{"formula": "AcLuS3", "sg": "Cmcm", "xc": "DFT-HSE06", "calculated lowest direct band-gap energy E_dir [eV]": 2.272}
{"formula": "BiAsSe3", "sg": "R3m", "xc": "rVV10", "minimum optical phonon frequency ω_min at the Γ point (imaginary modes negative) [cm⁻¹]": 32.19}
{"formula": "La2NiZn", "sg": "Amm2", "case": "-1.5% biaxial strain in the (001) plane", "xc": "DFT-r2SCAN", "calculated E_g [eV]": 0.0}
{"formula": "Nb2Pd", "sg": "I4/mcm", "xc": "DFT-r2SCAN", "enthalpy of formation [eV/atom]": -0.1}